Computed values

compound; case; method; remark; intensity-weighted harmonic frequency ΣI_iω_i/ΣI_i [1/cm]; vibrational wavenumber in the harmonic approximation with hydrogen exchanged for deuterium [1/cm]
low-cristobalite SiO2(101) (single-silanol coverage: 4.9 nm⁻²); band of the O-H stretch of weakly hydrogen-bonded OH bonded to Si (3 modes per cell) at the reacting site before the step Mg-O-H* + HfCl4 → Mg-O-HfCl3* + HCl (earlier: MgCp2 binds at O-H and loses Cp as CpH, then H2O replaces the grafted group's Cp with OH, releasing CpH), 1.6 nm² supercell; r2SCAN+rVV10; "such values missed their lab check in r2SCAN+rVV10; other bonds also changed, which the equation doesn't show"; 3658; 2665